SnV3CGe3 [P3m1, #156], at the lattice parameters of SnSi3CGe3 | SevenNet-0 (machine-learned potential) | lowest optical phonon frequency at Γ (imaginary shown as negative) -61.12 1/cm
VPbO2 (vanadium lead oxide) [R-3m, #166], ε_[1-100] = +2%, uniaxial | CHGNet 0.3.0 (machine-learned potential) | V/N 15.1 Å³/atom
InGaAl2N4 (indium gallium aluminum nitride) [P-42m, #111], biaxially strained by +2.4% in the (110) plane | HSE | theoretical energy gap 2.73 eV
LiSnAs [R-3m], -1% biaxial strain in the (10-10) plane | r²SCAN | strain energy E_s 1.094 meV/atom | average of the two in-plane principal stresses (tension taken as positive) -0.822 GPa
RbBaSrO6Br [R3m, #160] | r²SCAN | low-frequency dielectric constant 9.8
CaIrSn [P4/nmm], at 1.5 GPa | HSE (remark: without LO-TO splitting) | highest Γ-point phonon frequency 216 1/cm
ordered Rb0.5Li0.5Br [Immm, #71], pressure: 4.5 GPa | r²SCAN | longest Br–X distance (X = first-shell neighbor) 2.435 Å | volume change -16.11 %
Al5N2P3 [R3m, #160] | r²SCAN | formation energy per atom -0.74 eV per atom
Ba2AuO2I [R-3m, #166] | r²SCAN | V/N 28.8 Å³/atom
BaMoSe4 [I41/a] | TASK | reciprocal of the direction-averaged inverse hole effective mass 1.014 m_0
IBr3Cl4 [Pm, #6] | rVV10 | Hill-averaged shear modulus G_H 5.40 GPa | VRH Young's modulus 14.20 GPa | highest Γ-point phonon frequency of the simulation cell 302.3 1/cm | excess enthalpy over a mechanical mixture of Cm ICl and Cm BrCl 5.456 meV/atom | Voigt-Reuss-Hill Poisson ratio ν_VRH 0.315
La2CdO2 (lanthanum cadmium oxide) [I4/mmm, #139], at the lattice parameters of La2ZnO2 | r²SCAN | DOS within ~0.2 eV of E_F 0.518 states/eV per atom
Li6Br2I3Cl [P1, #1] | HSE (remark: doubtful: it includes the strain energy of another functional's geometry) | excess enthalpy over a mechanical mixture of Imm2 Li3BrI2 and Imm2 Li3BrCl2 6.897 meV/atom
Sr2FeNbO6 (strontium iron niobium oxide) [Fm-3m, #225] | GGA-PBEsol (remark: not the ground state) | formation energy per atom -2.60 eV per atom
intermetallic Ba2MgIn3 [Cm, #8] | HSE | V/N 33.1 Å³/atom
Ba4Zn2Bi3P (barium zinc bismuth phosphide) [Cm, #8] | PBEsol0 | theoretical energy gap 1.35 eV